Simulation summary

Q: What does HSE06+D3 give for AlGa₂SbSe₄Te₂ in R3m, No. 160 (superlattice with 2/2 periodicity) (remark: doubtful)?
A: The theoretical electronic band gap is 0.4 eV.